Computed values

Crystal, System, Method, Remark, min. Al-O bond distance [Å], Al-O bond length (max) [Å], Surface–adsorbate Al–O bond length [Å]
clean amorphous Al2O3, "surface Al atom (bonded to 3 O, and to O of the adsorbate; 0.1 Å below the adsorbate-free surface's top heavy atom) beside intact adsorbed acetylacetone (enol), at a coverage of 0.90/nm²", r2SCAN+rVV10, "one small patch, and a learned potential made the glass; at best metastable, as a reacted form is lower", 1.69, 1.79, 1.75